Simulation summary

According to DD-PBE0 on r2SCAN geometries, an excess Ag atom dissolved in P-doped SiO2 glass with P:Si of 1:8 (Fermi level at mid-gap) (remark: not checked against measurements; the glass is a bond-switching model) has a most stable charge state of 1 e.
According to r²SCAN, an excess Y atom dissolved in P-doped SiO2 glass with P:Si of 1:8 (Fermi level at mid-gap) (remark: not checked against measurements; the glass is a bond-switching model) has a most stable charge state of 1 e.
At the HSE06 on r2SCAN geometries level, Sb on As's site at the Ga core of the 30° Shockley partial in GaAs (space group F-43m) (Burgers vector 1/6⟨112⟩, line along ⟨110⟩, glide plane (111), core structure: glide set, with its core atoms paired along the line, one defect per 16.0 Å of line) (remark: not checked against measurements) shows a lowest-formation-energy charge state in the dislocation core, EF at midgap of 0.00 e and a stable q (bulk site, EF − EV = Eg/2) of 0.00 e.
According to HSE06 on r2SCAN geometries, S on N's site at the perfect basal screw dislocation in AlN (space group P63mc) (Burgers vector 1/3⟨11-20⟩, line along ⟨11-20⟩, core structure: shuffle set, in the middle of a six-membered ring, one defect per 12.4 Å of line) (remark: not checked against measurements) has a lowest-formation-energy charge state in the dislocation core, EF at midgap of 1 e, a stable q (bulk site, EF − EV = Eg/2) of 1 e and a +1/-1 charge-state transition energy at the dislocation core, referenced to the bulk valence band edge of 4.55 eV.
According to r2SCAN+rVV10 on r2SCAN geometries, an added Sc atom in a-La2O3 (Fermi level at mid-gap) (remark: not checked against measurements; a learned potential made the glass) has a most stable charge state of 3 e.
According to DD-PBE0 on r2SCAN geometries, a single Mo impurity atom in a bond-switched amorphous SiO2 network at ordinary density (Fermi level at mid-gap) (remark: not checked against measurements; the glass is a bond-switching model) has a most stable charge state of 1 e.
According to PBEsol on r2SCAN geometries, an added La atom in a-Y2O3 (Fermi level at mid-gap) (remark: not checked against measurements; a learned potential made the glass) has a most stable charge state of 3 e.
At the r2SCAN+rVV10 on r2SCAN geometries level, an added Sn atom in a-Zr2Al2O7 (Fermi level at mid-gap) (remark: not checked against measurements; a learned potential made the glass) shows a most stable charge state of 2 e.
At the PBEsol on r2SCAN geometries level, an extra Mo atom in densified amorphous SiO2 (Fermi level at mid-gap) (remark: not checked against measurements; the glass is a bond-switching model; this method may prefer other sites) shows a most stable charge state of 1 e.
According to DD-PBE0 on r2SCAN geometries, an interstitial Ca impurity in hydrogenated silicon carbonitride dielectric (amorphous SiCN:H, [H] = 21 at.%) (Fermi level at mid-gap) (remark: not checked against measurements; the glass is a bond-switching model; no lower charge was tried; the guest binds to a flaw of the glass in some cells) has a most stable charge state of 0.00 e.
At the HSE06 on r2SCAN geometries level, interstitial Li at the Si core of the Frank partial of vacancy type in SiC (carborundum) (space group P63mc) (4H polytype, Burgers vector 1/4[0001], line along ⟨11-20⟩, fault plane (0001), lowest core structure found, one defect per 12.3 Å of line) (remark: not checked against measurements) shows a lowest-formation-energy charge state in the dislocation core, EF at midgap of 1 e, a stable q (bulk site, EF − EV = Eg/2) of 1 e and a +1/0 charge-state transition energy at the dislocation core, referenced to the bulk valence band edge of 2.23 eV.
According to HSE06 on r2SCAN geometries, Ge on In's site at the In core of the 30° Shockley partial in InP (indium monophosphide) (space group F-43m) (Burgers vector 1/6⟨112⟩, line along ⟨110⟩, glide plane (111), core structure: glide set, with its core atoms paired along the line, one defect per 16.7 Å of line) (remark: not checked against measurements) has a lowest-formation-energy charge state in the dislocation core, EF − EV = 65% of Eg of 1 e and a lowest-formation-energy charge state in the bulk crystal, EF − EV = 65% of Eg of 1 e.
According to r2SCAN+rVV10 on r2SCAN geometries, an added Ti atom in a-LaAlO3 (Fermi level at mid-gap) (remark: not checked against measurements; a learned potential made the glass) has a most stable charge state of 4 e.
According to HSE06 on r2SCAN geometries, an interstitial Sr atom in a-SiC:H with 42% H (Fermi level at mid-gap) (remark: not checked against measurements; the glass is a bond-switching model; no lower charge was tried) has a most stable charge state of 0.00 e.
According to HSE06 on r2SCAN geometries, N on O's site at the perfect basal screw dislocation in ZnO (zinc monoxide) (space group P63mc) (Burgers vector 1/3⟨11-20⟩, line along ⟨11-20⟩, core structure: shuffle set, in the middle of a six-membered ring, one defect per 12.9 Å of line) (remark: not checked against measurements) has a lowest-formation-energy charge state in the dislocation core, EF at midgap of 0.00 e, a stable q (bulk site, EF − EV = Eg/2) of 0.00 e, a +2/0 charge-state transition energy at the dislocation core, referenced to the bulk valence band edge of 1.08 eV, a 0/-1 charge-state transition energy at the dislocation core, referenced to the bulk valence band edge of 1.82 eV, an ε(+1/0) − E_VBM in the bulk of 0.00 eV and an ε(0/-1) − E_VBM in the bulk of 1.37 eV.
According to r²SCAN, an added Ag atom in a-AlN (Fermi level at mid-gap) (remark: not checked against measurements; a learned potential made the glass) has a most stable charge state of 1 e.